Simulation summary

Within LAK, ordered In₀.₅Al₀.₅ (Cmcm) (remark: doubtful) is found to have a near-Fermi-level density of states (DOS, window half-width ≈ 0.2 eV) of 0.365 states/eV per atom.
Within DFT-r2SCAN, Ag₂InSnSb₂ (R3m) is found to have a lowest ω_opt(Γ) (< 0 if imaginary) of 33.10 cm⁻¹.